| Crystal | Space group | Method | Remark | Result |
|---|---|---|---|---|
| Cs₃VO₂S₂ | Imm2 | r2SCAN | doubtful: it relaxed to a cell whose proportions differ from the given one's by over 8% | lowest optical phonon at the zone centre (negative if imaginary) -64.16 cm⁻¹; mean electronic relative permittivity 3.136; long-wavelength refractive index (mean over directions) 1.771 |
| YCuAs | P6̄m2 | HSE06 | doubtful: it includes the strain energy of another functional's geometry | energy of formation -1.05 eV per atom |